{"compound": "α-Al₂O₃(0001) slab with a fluorinated surface holding 10.2 F per nm²", "system": "reaction Al(Me2amd)2* + F* + H(Me2amd)(g) → Al(Me2amd)3* + HF(g) (Me2amd = N,N'-dimethylacetamidinate) at a top Al atom (originally bonded to 3 F and 3 O), with surface reconstruction, 1.37 nm² surface cell", "method": "r²SCAN+rVV10", "remark": "not checked against measurements; a state may be metastable; the surface has many rebuilt forms, and lower ones may exist", "ΔE_uptake of the ligand [eV]": 1.23}
{"compound": "clean tantalum (110) surface", "system": "ordered monolayer of the amine C6H7N (R-NH2 → RNH2*, R = phenyl), grafting density 4.35 molecules/nm², 2 per simulation cell", "method": "rev-vdW-DF2", "remark": "not checked against measurements", "bare-substrate work function [eV]": 5.02}